Calculated properties

At the GGA-PBEsol level, Si₄Ta₃ (I4/mmm) shows an elastic constant C33 of 397.1 GPa, an elastic constant C44 of 153.6 GPa, a ν (Hill average) of 0.222, a longitudinal sound speed in the polycrystalline material of 5.981 km s⁻¹, a transverse elastic wave velocity in the polycrystal of 3.577 km s⁻¹ and a Debye temperature from elastic constants of 478.0 K.
At the r²SCAN level, AuHfIn (F4̄3m) shows a CBM effective mass of 0.36 m₀.
At the PET-OMat-S (machine-learned potential) level, Pb2GeSn (P3m1) (-2.4% biaxial strain in the (0001) plane) shows an energy relative to the unstrained structure of 8.595 meV/atom and a mean in-plane normal stress in the tension-positive convention of -1.583 GPa.
According to GGA-PBEsol, Sc₄SeTe₅ (C2) has a formation energy per atom of -1.3 eV/atom.